Computed values

| Compound | Symmetry | System | Method | Calculated direct band gap [eV] |
|---|---|---|---|---|
| Sn₃Ge₃N₈ | P6̄ | - | HSE06@PBE | 2.013 |
| CaIn₂P₂ | P6₃/mmc | constrained to the SrIn₂P₂ lattice | HSE06@PBE | 0.987 |